Crystal & Space group & System & Method & Result \\
\hline
Mg2Al2Se4S & P3m1 & carriers: holes & PBEsol, with HSE06's band energies & hole mobility μh along the most favorable axis, calculated with full matrix elements 36 cm²/Vs; in-plane hole mobility (basal plane) 36 cm²/Vs; hole mobility parallel to the c axis of a uniaxial crystal 0.0 cm²/Vs; μ(m*_DOS/m0)^(3/2) for holes 31 cm²/Vs; τm (holes) 12 fs; absolute value of the Seebeck coefficient S at p = 10¹⁸ cm⁻³ (p-type, same model) 430 uV/K \\
chalcopyrite magnesium germanium phosphide & - & carriers: holes & PBEsol, with HSE06's band energies & hole mobility μh along the most favorable axis, calculated with full matrix elements 440 cm²/Vs; μp in the basal plane of a uniaxial (tetragonal, trigonal or hexagonal) crystal 250 cm²/Vs; hole mobility parallel to the c axis of a uniaxial crystal 440 cm²/Vs; μ(m*_DOS/m0)^(3/2) for holes 91 cm²/Vs; τm (holes) 85 fs; absolute value of the Seebeck coefficient S at p = 10¹⁸ cm⁻³ (p-type, same model) 340 uV/K \\
Al3 In1 P4 & P4̄3m & carriers: holes & PBEsol, with HSE06's band energies & hole mobility μh along the most favorable axis, calculated with full matrix elements 92 cm²/Vs; μ(m*_DOS/m0)^(3/2) for holes 180 cm²/Vs; τm (holes) 39 fs; absolute value of the Seebeck coefficient S at p = 10¹⁸ cm⁻³ (p-type, same model) 510 uV/K; acoustic scattering fraction of the p-type resistivity ρac/ρ (nearest 5%) 25 %; hole DOS effective mass from the HSE06 band structure 1.55 m_e \\